Calculated properties

Compound & Case & Theory & Remark & Fermi-level-independent charge state in the band gap of amorphous InGaZn4O7 [e] \\
\hline
interstitial H near the interface of amorphous Al2O3 on amorphous InGaZn4O7 & 1.1 Å into the amorphous Al2O3 from interface 1, bonded to 1 O at charge +1, bonded to 1 Ga + 1 Zn at charge -1 & HSE06 & one site in one model; shallow levels aren't counted & 1 \\
V_O–H complex near the a-HfO2/a-InGaZn4O7 interface & 6.7 Å into the a-InGaZn4O7 from interface 1 & r²SCAN & one site in one model; shallow levels aren't counted; the passivant doesn't stay bonded at the defect; includes a wider rearrangement of the stack; its depth differs with its charge & 3 \\